First-principles data

a-InGaZnO<sub>4</sub> (cooling rate 270 K/ps), O atom (bonded to 1 In and 2 Ga at 1.82 to 2.04 Å), defect-free, quenched sample 8 by r2SCAN with semicore states (remark: such values missed their lab check; a learned potential made the glass) => NQCC C_Q for ¹⁷O 4.82 MHz